With HSE06, we obtain for CsBrF2 [R-3m] a calculated band gap Eg of 4.92 eV.

Calculations on PtPd [I41/amd] with HSE06 (remark: doubtful: it includes the strain energy of another functional's geometry) yield a ΔHf of -0.02 eV per atom.

Calculations on MgTiGa6 [P4/mmm] with PBEsol yield a minimum optical phonon frequency ω_min at the Γ point (imaginary modes negative) of 78.96 cm⁻¹, a ρph(300 K) in the ab plane of 22.54 μΩ·cm, a c-axis resistivity due to electron-phonon scattering at 300 K of 18.99 μΩ·cm, an electron-phonon coupling strength λ of 0.612 and an electron mean free path λ (300 K) of 5.734 nm.

With r2SCAN, we obtain for Na6TePo2 [Immm] a unit cell dimension a of 5.232 angstrom, a lattice parameter b of 7.401 angstrom, a unit-cell edge length c of 15.69 angstrom, a density ρ of 3.736 g cm⁻³, an avg. NN distance rNN of 3.179 angstrom and a mean interatomic distance between sodium and its 4 nearest neighbouring atoms of 3.204 angstrom.

Calculations on Ti3S2Se4 [P3m1] with r²SCAN+rVV10 yield an elastic constant C33 of 40.03 GPa, an elastic constant C44 of 13.10 GPa and a Hill-averaged Poisson ratio of 0.222.

With PET-OMAD-S+D3(BJ) (machine-learned potential), we obtain for α-AgGaO2 [R-3m] (+3% uniaxial strain along [1-100]) an energy relative to the unstrained structure of 6.343 meV/atom and a uniaxial tensile stress (negative in compression) of 5.745 GPa.

Calculations on zirconium disilicide [I4/mmm] with HSE06 yield a calculated band gap Eg of 0.00 eV. Experimentally, ZrSi2 (phase not stated) has a band gap of 0 eV (metallic, no gap).

With PET-OMat-S (machine-learned potential), we obtain for Sn9Si [R3m] (remark: without LO-TO splitting) a highest-frequency Γ mode without LO–TO splitting of 298 cm⁻¹.

With PET-OMAD-S (machine-learned potential), we obtain for GaAl2PBi2 [P3m1] a shear modulus (VRH average) of 21.08 GPa, a Hill Young's modulus EH of 55.21 GPa, an elastic constant C11 of 74.90 GPa, an elastic constant C12 of 34.01 GPa, an elastic constant C13 of 30.78 GPa and an elastic constant C33 of 95.21 GPa.

With HSE12s, we obtain for Ba2Zn2Sb2O [P63/mmc] (cell parameters taken from Sr2Zn2Sb2O) a calculated band gap Eg of 0.91 eV.

With PBEsol, we obtain for ScTi5 [P-62m] a minimum optical phonon frequency ω_min at the Γ point (imaginary modes negative) of 139.3 cm⁻¹, a ρph(300 K) in the ab plane of 56.69 μΩ·cm, a c-axis resistivity due to electron-phonon scattering at 300 K of 92.50 μΩ·cm, an electron-phonon coupling strength λ of 0.474 and an electron mean free path λ (300 K) of 3.022 nm.

With PET-OMAD-S (machine-learned potential), we obtain for TiSi2C3 [P3m1] (remark: without LO-TO splitting) a highest-frequency Γ mode without LO–TO splitting of 859 cm⁻¹.

With r²SCAN+D3(BJ), we obtain for BaCaCdSe3 [Cmcm] (on the lattice of BaCaCdS3) a relative permittivity εr (electronic contribution, averaged over directions) of 5.885 and a n∞ (orientational average) of 2.426.

With r²SCAN+D3(BJ)-ATM, we obtain for SrCuGe [P63/mmc] (biaxially strained by -0.8% in the (11-20) plane) an electronic density of states near the Fermi level (within about 0.2 eV) of 0.748 states/eV per atom, an energy relative to the unstrained structure of 0.935 meV/atom and a mean in-plane normal stress in the tension-positive convention of -0.772 GPa.

Calculations on rubidium magnesium chloride [Pm-3m] (biaxially strained by +1% in the (110) plane) with HSE06 (remark: without LO-TO splitting) yield a highest-frequency Γ mode without LO–TO splitting of 246 cm⁻¹.

With SevenNet-l3i5+D3(BJ) (machine-learned potential), we obtain for RbScZnBr6 [P312] a cell volume per atom of 33.1 Å3/atom.

With PBEsol, we obtain for B7N5P2 [I-4m2] (5 GPa) (remark: without LO-TO splitting) a highest-frequency Γ mode without LO–TO splitting of 1133 cm⁻¹.

Calculations on Ga3AlNAs3 [Pmm2] with r2SCAN yield an electronic density of states near the Fermi level (within about 0.2 eV) of 0.021 states/eV per atom.

Calculations on KLi2SbSe2S2 [Fmm2] with r²SCAN+D3(BJ) yield an electron band mass of 0.61 m_0.

Calculations on Cd3BeSeTe3 [Pmm2] with PBEsol (remark: doubtful) yield a static dielectric constant κ of 11.2.

Calculations on Y2Sc2GaN5 [Immm] with r2SCAN yield an electron band mass of 0.34 m_0.

With BEEF-vdW, we obtain for Sb3Se2 [R-3m] an electronic density of states near the Fermi level (within about 0.2 eV) of 0.641 states/eV per atom.

Calculations on In3BN2P2 [P-4m2] (biaxially strained by -0.75% in the (001) plane) with PBEsol yield a cell volume per atom of 16.4 Å3/atom.

Calculations on NiGa2S4 [C2/m] with rVV10 yield a min. S–1NN distance of 2.247 angstrom and a longest center-to-vertex distance in the S coordination polyhedron of 2.433 angstrom.